CsGdSe2 [P63/mmc, No. 194], cell parameters taken from CsGdS2
functional: DSH
maximum local spin moment: 6.958 μ_B